Computed values

Cu2NiGeTe4 in I-42m, #121 by r2SCAN+rVV10 -> calculated band gap 0.00 eV
ammineite (Cu(NH3)2Cl2) by r2SCAN+U+rVV10 -> magnetic moment 0.00 μB/atom
Sr3Ni2Ga9 in Immm, #71 by DFT (r2SCAN) -> width of hyperbolic range 0.00 eV, mean interband ε2 from 800 to 2500 nm 37
TbCr2Si2 in I4/mmm, #139 by DFT (r2SCAN) -> reflectance (450 nm) 41 %, reflectance (550 nm) 51 %, reflectance (633 nm) 54 %, reflectance (650 nm) 52 %
Y2Te3 in P-1 by r2SCAN+rVV10 shifted to the HSE06 gap -> calculated onset above band gap 0.74 eV, onset of direct absorption at 10 per μm 2.36 eV, direct absorption at 589 nm 0.72 per μm, efficiency of an ideal solar cell 0.5 μm thick by direct absorption 11.8 %
Pb3MnCl8 in C222 by r2SCAN+U+rVV10 -> effective density of valence states at 300 K 1.4e+19 per cm³, distance to the next valence band of its spin 0.36 eV, distance to the valence top of the other spin 0.09 eV
Cu2InSnS4 in I-42m, #121 by DFT (r2SCAN) -> reflectance (450 nm) 26 %, reflectance (550 nm) 23 %, reflectance (633 nm) 19 %, reflectance (650 nm) 21 %
Y3BC3 in P4/mmm by DFT (r2SCAN) -> absorption of a small sphere in water (400 to 700 nm) 11 μm²/μm³, absorption of a small sphere in water (700 to 1350 nm) 6.3 μm²/μm³
PrNiGe2 in Cmcm, #63 by DFT (r2SCAN) -> absorption of a small sphere in water (400 to 700 nm) 15 μm²/μm³, absorption of a small sphere in water (700 to 1350 nm) 6.7 μm²/μm³
LaTaON2 in Pmc2_1, #26 by DFT (r2SCAN) -> energy above hull 11 meV/atom, cohesive energy 7.10 eV/atom, density 9.06 g/cm³, formation energy with spin-orbit coupling -2.237 eV/atom
Co19Si8B4 in C2 by DFT (r2SCAN) -> mean Bader basin volume (Co) 10.3 Å³, mean Bader basin volume (Si) 10.4 Å³, mean Bader basin volume (B) 7.0 Å³
K4LaY3Te8 in R-3m by r2SCAN+rVV10 -> calculated band gap with spin-orbit coupling 1.39 eV
Sr2Au4In2Al in I4/mmm, #139 by DFT (r2SCAN) -> plasma frequency 5.92 eV, rms Fermi velocity 9.47 ×10⁵ m/s, resistivity times mean free path 13.8 ×10⁻¹⁶ Ω m², lowest plasma frequency 5.61 eV, highest plasma frequency 6.49 eV, resistivity times mean free path along best axis 11.8 ×10⁻¹⁶ Ω m²
RbK2PuO5 in Immm, #71 by DFT (r2SCAN) -> distance to the next valence band of its spin 0.03 eV
SrNiPdSn2 in I-4m2, #119 by DFT (r2SCAN) -> interband ε2 (0.5 eV) 38, interband ε2 (0.75 eV) 21, interband ε2 (1 eV) 14, interband ε2 (1.25 eV) 11, interband ε2 (1.5 eV) 9.8, interband ε2 (2 eV) 11
PrAu2Si2 in I4/mmm, #139 by DFT (r2SCAN) -> wavelength (dip in reflectance) 550 nm, reflectance (dip in reflectance) 49 %
Ti4Nb2C3Sb3 in C2/c, #15 by DFT (r2SCAN) -> states at the Fermi level per eV per atom of its element (Ti 3d) 0.86, states at the Fermi level per eV per atom of its element (Nb 4d) 0.60, states at the Fermi level per eV per atom of its element (C 2p) 0.084, states at the Fermi level per eV per atom of its element (Sb 5s) 0.023, states at the Fermi level per eV per atom of its element (Sb 5p) 0.35
Li4Y3VO8 in C2, #5 by r2SCAN+U -> nearest neighbours (Li–O) 1.99 Å, nearest neighbours (V–O) 2.04 Å, nearest neighbours (Y–O) 2.17 Å
Ag3Cd2Cl8 in C2/m by r2SCAN+rVV10 shifted to the HSE06 gap -> refractive index at 589 nm (at 42° from a) 1.94, refractive index at 589 nm (along b) 2.11, refractive index at 589 nm (at 45° from c) 2.37
NiCuZn2 in Fm-3m, #225 by DFT (r2SCAN) -> interband ε2 (3 eV) 8.5, interband ε2 (5 eV) 6.0
NiRh6Zn in C2/m, #12 by DFT (r2SCAN) -> electrons per atom (filled shells, Ni 3d) 8.7, band centre from the Fermi level (filled shells, Ni 3d) -2.17 eV, electrons per atom (filled shells, Rh 4d) 8.3, band centre from the Fermi level (filled shells, Rh 4d) -2.92 eV, electrons per atom (filled shells, Zn 3d) 10, band centre from the Fermi level (filled shells, Zn 3d) -7.18 eV
Mg5AgAu4 in P4/mmm, #123 by DFT (r2SCAN) -> states at the Fermi level 0.27 per eV per atom
C2H5CuO4P in P2_1/c, #14 by r2SCAN+rVV10 -> effective density of valence states at 300 K 1.3e+21 per cm³, distance to the next valence band of its spin 0.01 eV
La3YAs4 in Cmmm, #65 by r2SCAN+rVV10 -> wavelength (dip in reflectance) 510 nm, reflectance (dip in reflectance) 32 %
SrHTe in R3m, #160 by r2SCAN+rVV10 -> nearest neighbours (H–H) 0.77 Å, nearest neighbours (Sr–H) 2.69 Å, nearest neighbours (H–Te) 3.15 Å, nearest neighbours (Sr–Te) 3.32 Å
BaTiV2O8 in C2/m, #12 by DFT (r2SCAN) -> nearest neighbours (V–O) 1.66 Å, nearest neighbours (Ti–O) 1.92 Å, nearest neighbours (Ba–O) 2.74 Å
Tl2CrZr2S6 in C2/m, #12 by DFT (r2SCAN) -> hole mass (along b) 1.4 m_e, hole mass (at 6° from [101]) 2.5 m_e, hole mass (at 6° from [10−1]) 12 m_e
CuVS2 in P6_3/mmc, #194 by r2SCAN shifted to the HSE06 gap -> refractive index at long wavelengths 4.04, electronic permittivity 16.3, refractive index at 589 nm 3.25, birefringence at long wavelengths 0.671, birefringence at 589 nm 1.033, onset of direct absorption at 1 per μm 0.62 eV
NpBr3·6H2O in P2/c, #13 by r2SCAN+rVV10 -> formation energy -1.26 eV/atom
Pt9CuAl2 in P4/mmm, #123 by DFT (r2SCAN) -> interband ε2 (0.5 eV) 71, interband ε2 (0.75 eV) 46, interband ε2 (1 eV) 39, interband ε2 (1.25 eV) 27, interband ε2 (1.5 eV) 25, interband ε2 (2 eV) 35
Sr6Sb2PSe in P2_1/c, #14 by r2SCAN+rVV10 -> magnetisation 0.032 T, spin polarisation at Fermi level 96 %
C2H3CuN4 in P21/c by r2SCAN+rVV10 -> electron mass (along a) 1.9 m_e, electron mass (along b) 3.8 m_e, electron mass (normal to the ab plane) 8.4 m_e